Computed values

Task: estimate the r2SCAN with HSE06 band edges result for 1:2 ordered perovskite Ba3MgNb2O9.
Answer: p-type pinning level above the valence band edge 1.49 eV and n-type doping limit (E_CBM − EF) -0.32 eV

Q: What does r2SCAN with HSE06 band edges give for Ba2O5Y2 in C2/m (remark: only lower bounds)?
A: The p-type pinning level above the valence band edge is 0.69 eV.

Q: What does r2SCAN with HSE06 band edges give for Hf2N2O in P1?
A: The p-type pinning level above the valence band edge is 1.79 eV and the n-type doping limit (E_CBM − EF) is 1.20 eV.

Task: estimate the r2SCAN with HSE06 band edges result for N8O6P6Sr3 in P-3.
Answer: p-type pinning level above the valence band edge 1.42 eV

Q: What does r2SCAN with HSE06 band edges give for AlMnSi in I4mm?
A: The p-type pinning level above the valence band edge is 0.86 eV and the n-type doping limit (E_CBM − EF) is 0.55 eV.

Task: estimate the r2SCAN with HSE06 band edges result for Nb3O24Sc11 in P1.
Answer: p-type pinning level above the valence band edge 2.16 eV and n-type doping limit (E_CBM − EF) 0.92 eV

Q: What does r2SCAN with HSE06 band edges give for Ca4F2O7Si2 in P21/c (remark: only lower bounds)?
A: The p-type pinning level above the valence band edge is 1.47 eV.